Crystal & Space group & Case & Method & Remark & Result \\
\hline
Au$_4$PbGeP$_4$ & Amm2, no. 38 & - & r²SCAN & - & theoretical bandgap energy 0.0 eV \\
spinel Y$_2$CdS$_4$ & - & +1% biaxial strain in the (001) plane & LDA & doubtful: the differences between the cells may be largely numerical noise or rounding & m$_e$* 0.21 m0 \\
SnSiWO6 & R3 & +1% uniaxial strain along [0001] & PBE & - & atomic volume 13 Å3/atom \\
Cd$_2$HgS$_3$ & P3m1, no. 156 & +2% biaxial strain in the (0001) plane, other dimensions held & PBE & without LO-TO splitting & highest phonon wavenumber at q = 0 (without LO–TO splitting) 263 cm⁻¹ \\
ordered Mo$_{0.5}$W$_{0.5}$O$_3$ & P4mm, no. 99 & -2.4% biaxial strain in the (001) plane, other dimensions held & PBE0@PBE & - & theoretical bandgap energy 2.4 eV \\
SnSi$_5$ & P3m1, no. 156 & +2.4% biaxial strain in the (0001) plane & PBEsol & without LO-TO splitting & highest phonon wavenumber at q = 0 (without LO–TO splitting) 476 cm⁻¹ \\
Cd$_2$Zn$_3$S$_4$Se & R3m, no. 160 & at 0.5 GPa & r²SCAN & - & hole effective mass (harmonic mean over directions) 0.371 m0 \\
Cr2O3 & R-3c & -0.75% uniaxial strain along [0001] & LDA & - & magnetization M 0.0 μB per atom \\